crystal & space group & system & theory & remark & result \\
\hline
bare Ru(0001) slab & - & N atom (in C8H20N2Si; bonded to 2 C and Si) of reacted SiH2(NEt2)2 (split into C8H20N2Si (on Ru) and 2 × H (on Ru)), adsorbate coverage of 0.63 per nm² & RPBE ΔSCF on r²SCAN+rVV10 geometries & not checked against measurements; other products may be lower & core-level N 1s binding-energy shift (relative to N bonded to 2 C and Si in gaseous SiH2(NEt2)2, after adding the adsorbate-free surface's work function) -0.50 eV \\
(101) surface of α-cristobalite SiO$_2$ with a single-silanol density of 4.9 nm⁻² & - & N atom (in C6H17N2OZr; bonded to 2 C and Zr; one of 2 alike) of the adsorbed product of the step O-Zr(NEtMe)3* + H2O → O-Zr(NEtMe)2(OH)* + HNEtMe (earlier: Zr(NEtMe)4 binds at O-H and loses NEtMe as HNEtMe), adsorbate coverage of 0.61 per nm² & r²SCAN ΔSCF on r²SCAN+rVV10 geometries & not checked against measurements; the product may have lower forms & core-level N 1s binding-energy shift (relative to N bonded to 2 C and Zr in gaseous Zr(NEtMe)4) 0.08 eV; initial-state part of the N 1s shift (relative to N bonded to 2 C and Zr in gaseous Zr(NEtMe)4) 0.50 eV; final-state (screening) part of the N 1s shift (relative to N bonded to 2 C and Zr in gaseous Zr(NEtMe)4) -0.42 eV \\
beta-trisilicon tetranitride & - & substitutional P on the Si site (P$_{Si}$), charge +1, atom: N with 1 P at 1.65 Å and 2 Si at 1.78 Å, 1.7 Å from the defect & HSE06 ΔSCF on r²SCAN geometries & such values missed their lab check & core-level N 1s binding-energy shift (relative to the same site in the perfect crystal) 1.44 eV; core-level N 1s binding-energy shift (relative to the mean over N's sites in the perfect crystal) 1.14 eV \\
fluorinated ($\bar{1}$11) surface of monoclinic HfO$_2$ with 18.3 F atoms per nm² & - & N atom (bonded to 2 C and Hf, and to Hf of the surface; N-C 1.48 to 1.49 Å, N-Hf 2.35 Å, N-surface Hf 2.16 Å) of intact adsorbed Hf(NMe2)4, adsorbate coverage of 0.76 per nm² & r²SCAN ΔSCF on r²SCAN+rVV10 geometries & not checked against measurements; the surface is metastable, as it has a lower form; a bond of the surface opens & core-level N 1s binding-energy shift (relative to N bonded to 2 C and Hf in gaseous Hf(NMe2)4) 2.48 eV; initial-state part of the N 1s shift (relative to N bonded to 2 C and Hf in gaseous Hf(NMe2)4) 3.51 eV; final-state (screening) part of the N 1s shift (relative to N bonded to 2 C and Hf in gaseous Hf(NMe2)4) -1.03 eV \\
wurtzite aluminium nitride & P6$_3$mc, no. 186 & H interstitial (H$_{i}$), charge -1, atom: N with 4 Al at 1.84 to 1.91 Å, 2.3 Å from the defect & HSE06 ΔSCF on r²SCAN geometries & such values missed their lab check & core-level N 1s binding-energy shift (relative to the perfect crystal) -0.93 eV \\
layer of SiO$_2$ on top of Si$_3$N$_4$ & - & N atom (bonded to 3 Si at 1.70 to 1.79 Å; 3.3 Å from the defect's centre; 3.7 Å into the amorphous Si3N4 from the interface) at an N vacancy (charge 0; spin moment 1 μB; 5.8 Å into the amorphous Si3N4 from the interface) in a stack & r²SCAN ΔSCF on HSE06 geometries & atoms' shifts narrowly missed their lab check; one small model of the interface; the mean of any spin-split line; atoms move off their sites & core-level N 1s binding-energy shift (relative to the same atom without the defect) -0.26 eV \\